Calculated properties

1. RbTlWS4 (P21/m): r²SCAN+rVV10 zz component of the Rb electric-field-gradient tensor in its principal axis system -2.80 ×10²¹ V/m², EFG asymmetry parameter η at the Rb site 0.63, absolute value of eQV_zz/h at the rubidium nucleus 9.02 MHz, highest zero-field quadrupole resonance frequency of the Rb nuclei 4.80 MHz, zz component of the Tl electric-field-gradient tensor in its principal axis system 2.08 ×10²¹ V/m², EFG asymmetry parameter η at the Tl site 0.15
2. CaPdSb2 (Cmcm): r²SCAN+rVV10 zz component of the Ca electric-field-gradient tensor in its principal axis system -0.46 ×10²¹ V/m², EFG asymmetry parameter η at the Ca site 0.83, absolute value of eQV_zz/h at the calcium nucleus 0.452 MHz, highest zero-field quadrupole resonance frequency of the Ca nuclei 0.090 MHz, zz component of the Pd electric-field-gradient tensor in its principal axis system 4.05 ×10²¹ V/m², EFG asymmetry parameter η at the Pd site 0.21
3. Ra2MgF6 (I4/mmm): r2SCAN zz component of the Ra electric-field-gradient tensor in its principal axis system -0.75 ×10²¹ V/m², EFG asymmetry parameter η at the Ra site 0.00, zz component of the Mg electric-field-gradient tensor in its principal axis system -2.13 ×10²¹ V/m², EFG asymmetry parameter η at the Mg site 0.00, absolute value of eQV_zz/h at the magnesium nucleus 10.2 MHz, highest zero-field quadrupole resonance frequency of the Mg nuclei 3.07 MHz
4. C6H8O4Zn (P-1): r²SCAN+rVV10 zz component of the Zn electric-field-gradient tensor in its principal axis system -3.47 ×10²¹ V/m², EFG asymmetry parameter η at the Zn site 0.68, absolute value of eQV_zz/h at the zinc nucleus 10.2 MHz, highest zero-field quadrupole resonance frequency of the Zn nuclei 2.85 MHz
5. ScCu2In (P63/mmc): r2SCAN zz component of the Sc electric-field-gradient tensor in its principal axis system 3.26 ×10²¹ V/m², EFG asymmetry parameter η at the Sc site 0.00, absolute value of eQV_zz/h at the scandium nucleus 17.3 MHz, highest zero-field quadrupole resonance frequency of the Sc nuclei 3.71 MHz, zz component of the Cu electric-field-gradient tensor in its principal axis system -2.84 ×10²¹ V/m², EFG asymmetry parameter η at the Cu site 0.00
6. YMg9Pd3 (C2/m): r2SCAN zz component of the Y electric-field-gradient tensor in its principal axis system 1.54 ×10²¹ V/m², EFG asymmetry parameter η at the Y site 0.00
7. HfFe4Zn (F-43m): r2SCAN zz component of the Hf electric-field-gradient tensor in its principal axis system 0.00 ×10²¹ V/m², zz component of the Fe electric-field-gradient tensor in its principal axis system -7.91 ×10²¹ V/m², EFG asymmetry parameter η at the Fe site 0.00, zz component of the Zn electric-field-gradient tensor in its principal axis system 0.00 ×10²¹ V/m²
8. Sr2Au5Sn2 (C2/m): r2SCAN zz component of the Sr electric-field-gradient tensor in its principal axis system 3.71 ×10²¹ V/m², EFG asymmetry parameter η at the Sr site 0.89, absolute value of eQV_zz/h at the strontium nucleus 27.4 MHz, highest zero-field quadrupole resonance frequency of the Sr nuclei 4.26 MHz, zz component of the Sn electric-field-gradient tensor in its principal axis system 13.4 ×10²¹ V/m², EFG asymmetry parameter η at the Sn site 0.35
9. Rb2AgFeCl6 (Fm-3m): r²SCAN+U+rVV10 zz component of the Rb electric-field-gradient tensor in its principal axis system -0.04 ×10²¹ V/m², EFG asymmetry parameter η at the Rb site 0.00, absolute value of eQV_zz/h at the rubidium nucleus 0.130 MHz, highest zero-field quadrupole resonance frequency of the Rb nuclei 0.065 MHz, zz component of the Ag electric-field-gradient tensor in its principal axis system 0.103 ×10²¹ V/m², EFG asymmetry parameter η at the Ag site 0.00
10. Hf8Pd3Zn (P4/mmm): r2SCAN zz component of the Zn electric-field-gradient tensor in its principal axis system -1.92 ×10²¹ V/m², EFG asymmetry parameter η at the Zn site 0.00, absolute value of eQV_zz/h at the zinc nucleus 5.66 MHz, highest zero-field quadrupole resonance frequency of the Zn nuclei 1.70 MHz
11. MnGe2 (C2/m): r2SCAN zz component of the Mn electric-field-gradient tensor in its principal axis system -2.73 ×10²¹ V/m², EFG asymmetry parameter η at the Mn site 0.03, absolute value of eQV_zz/h at the manganese nucleus 21.8 MHz, highest zero-field quadrupole resonance frequency of the Mn nuclei 6.55 MHz
12. Mg5PdIn2 (I4/mmm): r2SCAN zz component of the Pd electric-field-gradient tensor in its principal axis system -2.68 ×10²¹ V/m², EFG asymmetry parameter η at the Pd site 0.00, absolute value of eQV_zz/h at the palladium nucleus 42.8 MHz, highest zero-field quadrupole resonance frequency of the Pd nuclei 12.8 MHz, zz component of the In electric-field-gradient tensor in its principal axis system -1.43 ×10²¹ V/m², EFG asymmetry parameter η at the In site 0.00
13. CaNiRhGa2 (I-4m2): r2SCAN zz component of the Ca electric-field-gradient tensor in its principal axis system -2.24 ×10²¹ V/m², EFG asymmetry parameter η at the Ca site 0.00, absolute value of eQV_zz/h at the calcium nucleus 2.21 MHz, highest zero-field quadrupole resonance frequency of the Ca nuclei 0.473 MHz, zz component of the Ni electric-field-gradient tensor in its principal axis system 0.22 ×10²¹ V/m², EFG asymmetry parameter η at the Ni site 0.00
14. CoPdIn2 (P4/mmm): r2SCAN zz component of the Co electric-field-gradient tensor in its principal axis system 3.50 ×10²¹ V/m², EFG asymmetry parameter η at the Co site 0.00, absolute value of eQV_zz/h at the cobalt nucleus 35.6 MHz, highest zero-field quadrupole resonance frequency of the Co nuclei 7.62 MHz, zz component of the Pd electric-field-gradient tensor in its principal axis system -0.50 ×10²¹ V/m², EFG asymmetry parameter η at the Pd site 0.00
15. Cs2CdHfS4 (Fddd): r²SCAN+rVV10 zz component of the Cs electric-field-gradient tensor in its principal axis system 4.65 ×10²¹ V/m², EFG asymmetry parameter η at the Cs site 0.25, absolute value of eQV_zz/h at the cesium nucleus 0.386 MHz, highest zero-field quadrupole resonance frequency of the Cs nuclei 0.082 MHz, zz component of the Cd electric-field-gradient tensor in its principal axis system -7.37 ×10²¹ V/m², EFG asymmetry parameter η at the Cd site 0.10
16. Pr2InGe2 (P4/mbm): r2SCAN zz component of the In electric-field-gradient tensor in its principal axis system -9.12 ×10²¹ V/m², EFG asymmetry parameter η at the In site 0.00, absolute value of eQV_zz/h at the indium nucleus 170 MHz, highest zero-field quadrupole resonance frequency of the In nuclei 28.4 MHz, zz component of the Ge electric-field-gradient tensor in its principal axis system -10.8 ×10²¹ V/m², EFG asymmetry parameter η at the Ge site 0.07
17. BaPdIn3 (Cmcm): r2SCAN zz component of the Ba electric-field-gradient tensor in its principal axis system 3.19 ×10²¹ V/m², EFG asymmetry parameter η at the Ba site 0.41, absolute value of eQV_zz/h at the barium nucleus 18.2 MHz, highest zero-field quadrupole resonance frequency of the Ba nuclei 9.36 MHz, zz component of the Pd electric-field-gradient tensor in its principal axis system 3.37 ×10²¹ V/m², EFG asymmetry parameter η at the Pd site 0.49
18. PtCu7 (Fm-3m): r2SCAN zz component of the Pt electric-field-gradient tensor in its principal axis system 0.00 ×10²¹ V/m²
19. Sr2FeTcO6 (I4/m): r²SCAN+U zz component of the Tc electric-field-gradient tensor in its principal axis system 0.51 ×10²¹ V/m², EFG asymmetry parameter η at the Tc site 0.00, absolute value of eQV_zz/h at the technetium nucleus 1.58 MHz, highest zero-field quadrupole resonance frequency of the Tc nuclei 0.263 MHz
20. Na3Y3HfS8 (R-3m): r2SCAN zz component of the Hf electric-field-gradient tensor in its principal axis system 1.59 ×10²¹ V/m², EFG asymmetry parameter η at the Hf site 0.00, absolute value of eQV_zz/h at the hafnium nucleus 129 MHz, highest zero-field quadrupole resonance frequency of the Hf nuclei 27.7 MHz
21. InF2 (C2/m): r2SCAN zz component of the In electric-field-gradient tensor in its principal axis system -21.6 ×10²¹ V/m², EFG asymmetry parameter η at the In site 0.27, absolute value of eQV_zz/h at the indium nucleus 403 MHz, highest zero-field quadrupole resonance frequency of the In nuclei 66.7 MHz
22. Rb4Ag3NpBr12 (Im-3m): r²SCAN+U zz component of the Rb electric-field-gradient tensor in its principal axis system 1.80 ×10²¹ V/m², EFG asymmetry parameter η at the Rb site 0.00, absolute value of eQV_zz/h at the rubidium nucleus 5.82 MHz, highest zero-field quadrupole resonance frequency of the Rb nuclei 2.91 MHz, zz component of the Ag electric-field-gradient tensor in its principal axis system -0.84 ×10²¹ V/m², EFG asymmetry parameter η at the Ag site 0.14
23. Li2RaP2 (I4/mmm): r2SCAN zz component of the Li electric-field-gradient tensor in its principal axis system 0.02 ×10²¹ V/m², EFG asymmetry parameter η at the Li site 0.00, absolute value of eQV_zz/h at the lithium nucleus 0.020 MHz, highest zero-field quadrupole resonance frequency of the Li nuclei 0.010 MHz, zz component of the Ra electric-field-gradient tensor in its principal axis system 18.4 ×10²¹ V/m², EFG asymmetry parameter η at the Ra site 0.00
24. Sc3Ni11Si4 (P63/mmc): r2SCAN zz component of the Sc electric-field-gradient tensor in its principal axis system -0.73 ×10²¹ V/m², EFG asymmetry parameter η at the Sc site 0.91, absolute value of eQV_zz/h at the scandium nucleus 3.88 MHz, highest zero-field quadrupole resonance frequency of the Sc nuclei 0.757 MHz
25. Rb2LiGaBi2 (Ibam): r²SCAN+rVV10 zz component of the Bi electric-field-gradient tensor in its principal axis system -51.3 ×10²¹ V/m², EFG asymmetry parameter η at the Bi site 0.11, absolute value of eQV_zz/h at the bismuth nucleus 524 MHz, highest zero-field quadrupole resonance frequency of the Bi nuclei 87.2 MHz
26. KLi3O2 (P21/c): r2SCAN zz component of the K electric-field-gradient tensor in its principal axis system -1.65 ×10²¹ V/m², EFG asymmetry parameter η at the K site 0.43, absolute value of eQV_zz/h at the potassium nucleus 2.40 MHz, highest zero-field quadrupole resonance frequency of the K nuclei 1.24 MHz
27. Ba3BiO6 (R-3): r2SCAN zz component of the Bi electric-field-gradient tensor in its principal axis system -2.56 ×10²¹ V/m², EFG asymmetry parameter η at the Bi site 0.00, absolute value of eQV_zz/h at the bismuth nucleus 26.2 MHz, highest zero-field quadrupole resonance frequency of the Bi nuclei 4.36 MHz, zz component of the O electric-field-gradient tensor in its principal axis system 6.31 ×10²¹ V/m², EFG asymmetry parameter η at the O site 0.44
28. SrAgCrTe3 (P21/m): r²SCAN+rVV10 zz component of the Cr electric-field-gradient tensor in its principal axis system 0.64 ×10²¹ V/m², EFG asymmetry parameter η at the Cr site 0.98, absolute value of eQV_zz/h at the chromium nucleus 2.33 MHz, highest zero-field quadrupole resonance frequency of the Cr nuclei 1.34 MHz
29. AcAg2F6 (C2/m): r2SCAN zz component of the Ag electric-field-gradient tensor in its principal axis system 4.46 ×10²¹ V/m², EFG asymmetry parameter η at the Ag site 0.31, zz component of the Ac electric-field-gradient tensor in its principal axis system -9.98 ×10²¹ V/m², EFG asymmetry parameter η at the Ac site 0.16
30. CsMgSbS3 (P21/m): r²SCAN+rVV10 zz component of the Cs electric-field-gradient tensor in its principal axis system -7.94 ×10²¹ V/m², EFG asymmetry parameter η at the Cs site 0.39, absolute value of eQV_zz/h at the cesium nucleus 0.659 MHz, highest zero-field quadrupole resonance frequency of the Cs nuclei 0.139 MHz, zz component of the Sb electric-field-gradient tensor in its principal axis system -21.8 ×10²¹ V/m², EFG asymmetry parameter η at the Sb site 0.05
31. NaTlBeCl4 (P21/m): r²SCAN+rVV10 zz component of the Na electric-field-gradient tensor in its principal axis system 0.42 ×10²¹ V/m², EFG asymmetry parameter η at the Na site 0.86, absolute value of eQV_zz/h at the sodium nucleus 1.06 MHz, highest zero-field quadrupole resonance frequency of the Na nuclei 0.591 MHz, zz component of the Tl electric-field-gradient tensor in its principal axis system 4.96 ×10²¹ V/m², EFG asymmetry parameter η at the Tl site 0.91
32. Tl2MgCr3F12 (R-3m): r²SCAN+U zz component of the Tl electric-field-gradient tensor in its principal axis system -1.38 ×10²¹ V/m², EFG asymmetry parameter η at the Tl site 0.00, zz component of the Mg electric-field-gradient tensor in its principal axis system 0.29 ×10²¹ V/m², EFG asymmetry parameter η at the Mg site 0.00, absolute value of eQV_zz/h at the magnesium nucleus 1.39 MHz, highest zero-field quadrupole resonance frequency of the Mg nuclei 0.417 MHz